First-principles data

Task: estimate the r2SCAN result for LiCa3RuO6 [R-3c].
Answer: mass per unit volume 4.11 g/cm^3, energy relative to the most stable decomposition products -31 meV per atom and cohesion energy 5.35 eV/atom

Task: estimate the r2SCAN result for TaCoSr2O6 [Fm-3m, #225].
Answer: mass per unit volume 7.25 g/cm^3, energy relative to the most stable decomposition products -15 meV per atom and cohesion energy 6.16 eV/atom

Q: What does r2SCAN give for Th3Al2C4 [P2/m]?
A: The mass per unit volume is 8.78 g/cm^3, the energy relative to the most stable decomposition products is 78 meV per atom, the cohesion energy is 6.53 eV/atom and the DOS at the Fermi level is 0.22 per eV per atom.

Q: What does r2SCAN give for Ba$_{2}$HfNbN$_{4}$ [P4mm]?
A: The mass per unit volume is 7.15 g/cm^3, the energy relative to the most stable decomposition products is 72 meV per atom, the cohesion energy is 5.86 eV/atom and the DOS at the Fermi level is 0.49 per eV per atom.

Q: What does r2SCAN give for spinel HgAl$_{2}$S$_{4}$?
A: The mass per unit volume is 4.63 g/cm^3, the energy relative to the most stable decomposition products is 19 meV per atom and the cohesion energy is 3.75 eV/atom.
As measured, HgAl2S4 (Fd-3m) has a density of 4.68 g/cm³ (spinel, metastable high-pressure phase, X-ray density).

Task: estimate the PBE result for RbAu [Pm$\bar{3}$m].
Answer: mass per unit volume 6.35 g/cm^3, energy relative to the most stable decomposition products -13 meV per atom and cohesion energy 2.18 eV/atom
Measurements on RbAu (Pm-3m) find a density of 6.78 g/cm³ (CsCl type).

Task: estimate the PBEsol result for BaAu$_{2}$Si$_{2}$ [I4/mmm].
Answer: mass per unit volume 9.47 g/cm^3 and DOS at the Fermi level 0.38 per eV per atom

Q: What does r2SCAN give for KNa$_{5}$Te$_{2}$F$_{2}$ [P4/mmm]?
A: The mass per unit volume is 3.38 g/cm^3, the energy relative to the most stable decomposition products is 38 meV per atom and the cohesion energy is 3.10 eV/atom.